First-principles data

When o-HfO₂ (Pca2₁, polar) (polar-phase (001) in-plane lattice, ε_∥ = 0%, this phase in its lowest-energy epitaxial orientation) is calculated with r²SCAN+rVV10 (remark: not checked against measurements), the relative energy (polar Pca2_1 film = 0) is 0.0 meV per formula unit.